Calculated properties

Crystal  Symmetry  Method  Remark  ΔHf [eV per atom]  experiment
Ca3N2  C2/m  optB88-vdW  doubtful: it includes the strain energy of another functional's geometry  -1.03  Ca3N2 (Ia-3): formation enthalpy -431 kJ/mol (single crystal, 298 K)
Ti2TaSn  Cmcm  AM05  doubtful: it includes the strain energy of another functional's geometry  -0.31  -
Au5GaSb  P4/mmm  DFT (r2SCAN)  -  -0.01  -
AgGaSnSe4  I-4  SG4  doubtful: it includes the strain energy of another functional's geometry  -0.36  -
BaZnO2  P3_121  DFT (r2SCAN)  -  -2.26  -
Mg3HgSe4  Cmmm  DFT (LDA)  doubtful: it includes the strain energy of another functional's geometry  -0.93  -
Ba2Ag2S3O  Fmmm  DFT-PBEsol  -  -1.12  -
Cs2KRbAgAuP2  P1  SevenNet-l3i5 (machine-learned potential)  -  -0.40  -
NaBaTa2O6  P4/mmm  SevenNet-0 (machine-learned potential)  -  -2.80  -
TiNbCN  Pmm2  TM  -  -0.77  -
Zn3PBrI2  Pm  r2SCAN+SOC  -  -0.71  -
MoAlO4  Cmmm  hybrid DFT (HSE06)  -  -2.36  -
YScZn2  Fm-3m  vdW-DF3-opt2  -  -0.38  -
HfMoN  P4/nmm  PET-MAD-S 1.6 (machine-learned potential)  -  -1.32  -
SrLaAsS  R3m  TM  -  -1.87  -
BaCa3ZnAg  Imm2  r2SCAN+SOC  doubtful: it includes the strain energy of another functional's geometry  -0.15  -
Zr2TiVN4  P3m1  DFT (r2SCAN)  -  -1.57  -
Ta2NbMo3C3  P3m1  mBEEF  doubtful: it includes the strain energy of another functional's geometry  -0.33  -
Hf2Zr2CN3  P-3m1  DFT (r2SCAN)  -  -1.65  -
InNbF6  Fm-3m  SevenNet-0 (machine-learned potential)  -  -2.70  -
ordered Ba0.75Ca0.25Te  P4/mmm  DFT (LDA)  -  -1.73  -
RbKLi2S2  P4mm  PET-OMat-S+D3(BJ) (machine-learned potential)  -  -1.35  -
AuRh3  P-6m2  PET-OMat-S (machine-learned potential)  -  0.14  -
RbCsSe  P4/nmm  PET-OMat-S (machine-learned potential)  -  -0.98  -
WZrSi2  P2_1/m  r2SCAN+SOC  -  -0.40  -
Ru2SiP  P4/mmm  SCAN  -  -0.43  -
InB3N4  P-43m  PET-OMAD-S (machine-learned potential)  -  -0.34  -
PdNiAuIn  Pmmm  SevenNet-0 (machine-learned potential)  doubtful: it relaxed to a cell whose proportions differ from the given one's by over 8%  -0.23  -
Mo2TiC3  I4/mmm  PET-OMAD-S (machine-learned potential)  -  -0.31  -
BaMgO2  P3_121  hybrid DFT (HSE06)  -  -2.63  -
TaPd2In  P4/mmm  DFT (r2SCAN)  -  -0.37  -
HfTaN2  I4_1/amd  r2SCAN+rVV10  -  -1.51  -